Calculated properties

* Al$_3$Cu$_4$Ag (P3m1), (11-20) facet, 6.8 Å thick layer: DFT (r2SCAN) surface energy per unit area 1.16 J/m^2
* Ni3Pd3AgBi (Amm2): PET-OMat-S (machine-learned potential) bulk modulus 141 GPa
* BiMnCuSe$_3$ (P2$_1$/m), (010) facet, 7.9 Å thick layer: hybrid DFT (HSE06) (remark: not the ground state) VBM depth below vacuum 5.69 eV
* Al$_4$Ir$_2$Ru$_5$CoTi$_4$ (I4mm), dopants close together: DFT (r2SCAN) unit-cell edge length a 6.033 Å, c-axis lattice parameter 24.08 Å, closest separation of the Co atom pair 2.970 Å
* Pt$_6$IrFe (I4/mmm): DFT (r2SCAN) single-crystal elastic constant C13 206.3 GPa, single-crystal elastic constant C33 369.7 GPa, single-crystal elastic constant C44 107.8 GPa, largest local magnetic moment (spin contribution) 3.559 Bohr magnetons, Voigt-Reuss-Hill Poisson ratio ν$_{VRH}$ 0.334, aggregate compressional wave velocity V$_P$ 4.495 km s⁻¹
* Al$_2$Sc$_3$YN$_6$ (Cm), O substitutional on N (ON) (next to 1 Al and 5 Sc), 4.17% O-doped: hybrid DFT (HSE06) calculated largest energy gap near the Fermi level 1.596 eV, calculated highest occupied to lowest unoccupied eigenvalue gap 0.000 eV
* Ti$_4$O$_5$ (I4/m), C substitutional on O (CO) (5-fold site), 5% C-doped: hybrid DFT (HSE06) average DOS within approximately ±0.4 eV of the Fermi level 0.242 states/eV per atom
* SrOs2O6 (P-31m): DFT (r2SCAN) Voigt–Reuss–Hill shear modulus 36.00 GPa, polycrystalline Young's modulus (Hill) 96.85 GPa, single-crystal elastic constant C11 216.0 GPa, single-crystal elastic constant C12 148.8 GPa, single-crystal elastic constant C13 65.81 GPa, single-crystal elastic constant C33 92.85 GPa
* MoCrF$_6$ (R-3): HISS calculated largest energy gap near the Fermi level 4.291 eV, calculated highest occupied to lowest unoccupied eigenvalue gap 4.291 eV, largest local magnetic moment (spin contribution) 2.605 Bohr magnetons
* cesium hexachlororuthenate (Fm-3m), (110) surface, 14.3 Å film: HISS net magnetization 0.22 μB/atom
* ordered Cd$_{0.25}$Zn$_{0.75}$Te (R3m), (11-20) facet, 10.9 Å thick layer: DFT (r2SCAN) conduction band minimum below the vacuum level 3.42 eV
* GaCuOS (P2$_1$/c), (001) facet, 14.7 Å thick layer: DFT-LDA conduction band minimum below the vacuum level 4.54 eV
* ordered Sn$_{0.0625}$Si$_{0.9375}$ (Cm), neutral Sn antisite on the Si site (SnSi) (site 4 of 15), 48-atom supercell: SCAN0 calculated largest energy gap near the Fermi level 1.185 eV, calculated highest occupied to lowest unoccupied eigenvalue gap 1.185 eV
* K4OBr2 (I4/mmm), (100) surface, 12.8 Å film: hybrid DFT (HSE06) calculated bandgap 2.01 eV
* SnGe$_5$ (Cmc2$_1$), (100) facet, 12.3 Å slab, dangling bonds saturated with H: DFT (r2SCAN) slab thickness between the outermost non-H nuclei 10.37 Å, smallest separation between two non-hydrogen atoms 2.428 Å
* NiLi$_2$O$_2$, (0001)-oriented film, thickness of about 10 Å, with substitution of the outermost Li by Cu: DFT (r2SCAN) average DOS within approximately ±0.2 eV of the Fermi level 0.245 states/eV per atom, spin polarization around the Fermi energy 73.00 %, largest local magnetic moment (spin contribution) 1.593 Bohr magnetons
* Zn$_2$SrP$_2$ (I4/mmm), Ag substitutional on Zn (AgZn), 1 out of 10: vdW-DF2 substitution energy 0.79 eV
* Ru$_6$WTi$_2$Ta$_3$ (Imm2): DFT (r2SCAN) atomic volume 15.2 Å³/atom
* FeF$_2$ (ferrous fluoride) (C2/m), (110) facet, 6.5 Å thick layer: DFT (PBEsol) (remark: not the ground state) surface energy per unit area 0.38 J/m^2
* Na2LiTaS4 (P-42m), Mo substituting for Ta, 1 in 4: hybrid DFT (HSE06) substitution energy 2.47 eV
* Fe$_2$Cu$_2$Ba$_3$O$_5$Se$_2$ (Fmmm): DFT (r2SCAN) (remark: not the ground state; doubtful: the run may have ended in a false, metastable or unconverged electronic or spin state) average DOS within approximately ±0.4 eV of the Fermi level 0.286 states/eV per atom, spin polarization around the Fermi energy -47.79 %, largest local magnetic moment (spin contribution) 3.853 Bohr magnetons
* Na2Li2NpO5 (Cm): HISS (remark: doubtful) harmonic mean of the directional hole effective masses 2.470 m_0
* AlCu$_2$PtSc$_4$ (R-3m), (11-20) facet, 6.9 Å thick layer: hybrid DFT (HSE06) average DOS within approximately ±0.2 eV of the Fermi level 0.623 states/eV per atom
* NbTa$_2$Ti$_3$Ge$_4$ (Amm2): DFT-LDA average DOS within approximately ±0.4 eV of the Fermi level 0.424 states/eV per atom